crystal  symmetry  theory  remark  net magnetization [Bohr magnetons per atom]  experiment
Ti5SnS4  R-3m, no. 166  DFT (PBE)  -  0.0  -
Zn2AlSi2N5  C2221  DFT (PBE)  -  0.0  -
CsLaAc4Bi4S2  P-3m1  optB86b-vdW  -  0.0  -
SiICl2  C2/m, no. 12  r2SCAN+D4  -  0.0  -
Cs2CoFeO6  Pm, no. 6  r2SCAN+U  -  0.0  -
H2SiO  I-4  r2SCAN+D4  -  0.0  -
ZnH2P2O5  I41, no. 80  DFT (PBE)  -  0.0  -
Ru2P  Fm-3m, no. 225  DFT (r2SCAN)  -  0.0  -
Li5CdGeBi  R3m, no. 160  DFT (PBE)  -  0.0  -
LuHfRh2  Fm-3m, no. 225  DFT (PBE)  -  0.0  -
ArAs2  P-3m1, no. 164  r2SCAN+D4  -  0.0  -
kyanite (Al2SiO5)  P-1  r2SCAN0  -  0.0  -
RbCuF3  C2/c, no. 15  DFT (r2SCAN)  the magnetic order is undecided  0.0  -
NaHS  P21/m, no. 11  DFT (r2SCAN)  -  0.0  -
V6ZnP  Pm-3, no. 200  DFT (PBE)  -  0.0  -
VOF2  Ima2, no. 46  r2SCAN+U+rVV10  -  0.0  -
RbBi2ClF6  P-3m1, no. 164  hybrid DFT (HSE06)  -  0.0  -
CsAgS  Cmcm, no. 63  DFT (PBE)  -  0.0  -
KFe3SiO7  Cm, no. 8  DFT (r2SCAN)  -  0.0  -
Pb2O3  R3c, no. 161  optB86b-vdW  -  0.0  -
Ca2CuO2Cl2  I4/mmm  r2SCAN+rVV10  -  0.0  -
MnRhSb  P4/nmm, no. 129  DFT (r2SCAN)  the magnetic order is undecided  0.0  MnRhSb (C1_b half-Heusler, F-43m): saturation moment per atom = 1.21 μB
Sc2Be2P  R-3m, no. 166  DFT (r2SCAN)  -  0.0  -
Ta6Si2B  Amm2, no. 38  DFT (PBE)  -  0.0  -